formula  system  method  net p spin on the atom (in its PAW sphere) [electrons]
baddeleyite-type HfO2  scandium-nitrogen pair (Sc_Hf–N_O), charge +1, spin 1/2, on the O site with 3 Hf at a mean 2.08 Å, about C1 symmetry, nucleus: O with 1 N at 1.39 Å, 2 Hf at 2.25 to 2.26 Å and 1 Sc at 2.26 Å, 1.39 Å from the atom with the most spin  HSE  0.080